First-principles data

| crystal | case | functional | remark | thermodynamic charge-state transition energy (+2/0) measured from the valence band top of 4H-SiC [eV] |
|---|---|---|---|---|
| O vacancy near the interface of SiO2 on the polar faces of 4H-SiC | 3.1 Å inside the amorphous SiO2 layer from interface 1, which it forms with the Si face ((0001)) of 4H-SiC | DFT-HSE06 | one site in one model; this method missed its lab check | 0.63 |